First-principles data

ZnMgTe2 in Pmn21; r²SCAN; powder d: 22.0 pm/V; largest d with pump and harmonic polarised alike: 32.1 pm/V; Miller ratio: 0.154 pm/V
CuGe in P63/mmc; r²SCAN; phonon-limited resistivity at 300 K: 9.9 μΩ cm
Ti2Ru3As2 in R3m, at 600 K; r²SCAN; lattice thermal conductivity within one 100 nm grain (a): 4.8 W/(m K); lattice thermal conductivity within one 100 nm grain (b): 4.8 W/(m K); lattice thermal conductivity within one 100 nm grain (c): 3.4 W/(m K)
CoSr2LiN2 in P42/mnm; r²SCAN; energy above hull: 0.0 meV/atom; cohesive energy: 3.90 eV/atom; density: 4.21 g/cm³